VASP (r2SCAN) run on Si with 1×10¹⁵ cm⁻³ Al at +0.38% strain (remark: the next with an even envelope) finished: energy separation to the next level = 28.1 meV
Our DFT code (PBEsol) run on Si: the Si(001) surface with 3 Cl added and 2 Si removed, structure ae0828 finished: energy change from the start = -0.16 eV